{"formula": "Al(SO4)(OH)", "sg": "C2/c, No. 15", "xc": "r2SCAN+rVV10", "volume per atom [Å^3/atom]": 9.5}
{"formula": "Ca2NiO4", "sg": "Pbam, No. 55", "xc": "r2SCAN+U", "volume per atom [Å^3/atom]": 11.6}
{"formula": "BaPt3Be2", "sg": "P6/mmm, No. 191", "xc": "r²SCAN", "volume per atom [Å^3/atom]": 16.3}
{"formula": "SnGe3Te4", "sg": "R3m", "xc": "r2SCAN+rVV10", "volume per atom [Å^3/atom]": 28.8}
{"formula": "lithium tetrafluoroaluminate", "sg": "Cmc21, No. 36", "xc": "r²SCAN", "volume per atom [Å^3/atom]": 11.1}
{"formula": "NaBaHg2F5", "sg": "I4/mcm", "xc": "r2SCAN+rVV10", "volume per atom [Å^3/atom]": 15.6}
{"formula": "LiIr2Sn", "sg": "Fm-3m, No. 225", "xc": "PBEsol", "volume per atom [Å^3/atom]": 14.5}
{"formula": "CsCdNbTe4", "sg": "I-4, No. 82", "xc": "r²SCAN", "volume per atom [Å^3/atom]": 40.8}
{"formula": "Sn2Sb2Te5", "sg": "R-3m, No. 166", "xc": "r2SCAN+rVV10", "volume per atom [Å^3/atom]": 32.7}
{"formula": "Hf2BBi", "sg": "P63/mmc, No. 194", "xc": "r²SCAN", "volume per atom [Å^3/atom]": 19.2}
{"formula": "NaZnP", "sg": "P4/nmm, No. 129", "xc": "vdW-DF3-opt2", "volume per atom [Å^3/atom]": 18.5}
{"formula": "Li2SrV2O7", "sg": "I4/mmm", "xc": "r²SCAN", "volume per atom [Å^3/atom]": 10.1}
{"formula": "Ga3AsTe2Br2", "sg": "P3m1", "xc": "r2SCAN+rVV10", "volume per atom [Å^3/atom]": 29.5}
{"formula": "LiPdCu4", "sg": "Pmma", "xc": "r²SCAN", "volume per atom [Å^3/atom]": 12.1}
{"formula": "Mg2Ir3Ge", "sg": "P63/mmc, No. 194", "xc": "PBEsol", "volume per atom [Å^3/atom]": 15.8}
{"formula": "Ca3InSb3", "sg": "Cm, No. 8", "xc": "BEEF-vdW", "volume per atom [Å^3/atom]": 32.4}